| Compound | Symmetry | System | Method | Remark | Result |
|---|---|---|---|---|---|
| Ta4Rh | I4/m | (110) surface, 15.1 Å film | HSE12+SOC | - | mean density of states in a window of roughly ±0.2 eV centred on EF 0.651 states/eV per atom |
| Mg2HfZn3 | P4/mmm | - | HSE06 | - | mean density of states in a window of roughly ±0.2 eV centred on EF 0.310 states/eV per atom |
| HfS₈SnV₂ | Pm | two-dimensional structure, 2 layers | r2SCAN+D3(BJ) | - | mean density of states in a window of roughly ±0.2 eV centred on EF 0.316 states/eV per atom; DOS spin polarization near EF 93.27 %; max. atomic spin moment ms 1.238 μ_B |
| Nb₈Ru | I4/mmm | - | GAM | - | mean density of states in a window of roughly ±0.2 eV centred on EF 1.069 states/eV per atom |
| Ti2NbSi6 | C222 | (001) surface, 19.7 Å film | r2SCAN+D3(BJ) | - | mean density of states in a window of roughly ±0.2 eV centred on EF 0.401 states/eV per atom |
| Fe4Pd3Ni | C2/m | - | HSE06 | - | mean density of states in a window of roughly ±0.2 eV centred on EF 0.349 states/eV per atom; DOS spin polarization near EF -32.04 %; max. atomic spin moment ms 3.469 μ_B |
| AuZn5 | P-62m | - | HSE06 | - | mean density of states in a window of roughly ±0.2 eV centred on EF 0.136 states/eV per atom |
| (110)-oriented CuPtZr₄ surface | P4/mmm | 9.3 Å film | PBEsol | - | mean density of states in a window of roughly ±0.2 eV centred on EF 1.032 states/eV per atom |
| (110)-oriented In₄IrSc₅ surface | P4/mmm | 4.5 Å film | PBEsol | doubtful | mean density of states in a window of roughly ±0.2 eV centred on EF 0.757 states/eV per atom |
| Cu2InSe2S | Cc | (010) surface, 5.9 Å film | HSE12s | - | mean density of states in a window of roughly ±0.2 eV centred on EF 0.502 states/eV per atom |
| (112̄0)-oriented BaS₃Sc₂ surface | P3̄m1 | 9.5 Å film | LDA | - | mean density of states in a window of roughly ±0.2 eV centred on EF 0.566 states/eV per atom |
| (110)-oriented Cu₂IrNi surface | P4mm | 9.2 Å film | MGGAC | - | mean density of states in a window of roughly ±0.2 eV centred on EF 1.088 states/eV per atom |
| Sr2PdCuAs4 | - | (110) film, about 8 Å thick (on the ordered crystal's own axes), with Ni for the outermost Pd | BEEF-vdW | - | mean density of states in a window of roughly ±0.2 eV centred on EF 0.456 states/eV per atom |
| Sc₇Y₃ | - | (100)-oriented slab, about 8 Å thick ({110} on the underlying cubic axes) | rMS-RPBEl | - | mean density of states in a window of roughly ±0.2 eV centred on EF 1.894 states/eV per atom |
| (110)-oriented AgScY₂ surface | P4/mmm | 9.9 Å film | HISS | - | mean density of states in a window of roughly ±0.2 eV centred on EF 0.864 states/eV per atom |
| (101̄0)-oriented D019 Fe₃Ga surface | P6₃/mmc | 4.4 Å film | HSEsol | - | mean density of states in a window of roughly ±0.2 eV centred on EF 0.433 states/eV per atom; DOS spin polarization near EF -7.21 %; max. atomic spin moment ms 2.936 μ_B |
| Au₃CuHf₂ | P4mm | - | HSE06 | - | mean density of states in a window of roughly ±0.2 eV centred on EF 0.342 states/eV per atom |
| (112̄0)-oriented CoNi₃Pt₂ surface | P3m1 | 7.9 Å film | PBEsol | - | mean density of states in a window of roughly ±0.2 eV centred on EF 1.486 states/eV per atom; DOS spin polarization near EF -69.47 %; max. atomic spin moment ms 2.011 μ_B |
| (001)-oriented Pt₂Ru surface | I4/mmm | 5.8 Å film | WC | doubtful | mean density of states in a window of roughly ±0.2 eV centred on EF 1.425 states/eV per atom |
| Nb₃Rh | Fm3̄m | - | PBEsol | - | mean density of states in a window of roughly ±0.2 eV centred on EF 0.655 states/eV per atom; avg. Fermi velocity vF 3.765 10⁵ m/s |
| (001)-oriented LaRhSi₂ surface | Cmcm | 6.3 Å film | rev-vdW-DF2 | - | mean density of states in a window of roughly ±0.2 eV centred on EF 0.553 states/eV per atom |
| IrRh2Zn | I-4m2 | (100) surface, 3.8 Å film | r2SCAN | - | mean density of states in a window of roughly ±0.2 eV centred on EF 1.066 states/eV per atom |
| (112̄0)-oriented AlC₂GeNb₄ surface | P6̄m2 | 4.7 Å film | rev-vdW-DF2 | doubtful | mean density of states in a window of roughly ±0.2 eV centred on EF 0.447 states/eV per atom |
| (112̄0)-oriented AuBiSn surface | P3m1 | 4.2 Å film | r2SCAN | - | mean density of states in a window of roughly ±0.2 eV centred on EF 0.624 states/eV per atom |